| compound | space group | system | functional | result |
|---|---|---|---|---|
| Mg2GeSiN4 | Pc, No. 7 | neutral N monovacancy (V_N) (site 4 of 4), 32 atoms/cell | PBE | average outward breathing displacement of the defect's nearest neighbours -0.037 Å; largest host-atom relaxation distance 0.136 Å |
| PbSe | Cmcm | sheet, 2 layers | rev-vdW-DF2 | ionization potential (IP) 4.64 eV |